DFT results

Mn2OS (P2_1/m), -2.4% biaxial strain in the (100) plane by DFT (PBEsol) => mean atomic volume 12.8 A^3/atom
cubic RbPbBr3 (Pm-3m) by DFT-LDA => electron effective mass 0.17 m_0
Zr2Ti4NbN7 (R-3m) by r²SCAN+rVV10 => computed band gap 0.00 eV
Ag2ZnSiSe4 (I-4) by PBE0@PBE => computed lowest direct bandgap 2.427 eV
Pb3CGe2 (P3m1) by DFT (PBEsol) => lowest Γ-point phonon frequency excluding acoustic modes (imaginary reported as negative) 26.45 1/cm
Ti4Co3Ni5Sn4 (P-43m) by DFT (PBE) => crystallographic density Dx 8.304 g/cm^3, mean nearest-neighbour distance 2.626 Å, a-axis lattice constant 6.103 Å, mean distance d_avg of the 14 nearest atoms from the Ti site 2.818 Å
SiGe (P21/m), +2.4% biaxial strain in the (001) plane, other dimensions held by Tersoff (force field) => strain energy Es 15.44 meV/atom, direction-averaged in-plane stress σip (positive for tension) 4.602 GPa
α-MgCl2 (R-3m), at 4 GPa by HSE06@PBE => computed band gap 7.14 eV; vs experiment: MgCl2 (R-3m) at ambient pressure: band gap 9.2 eV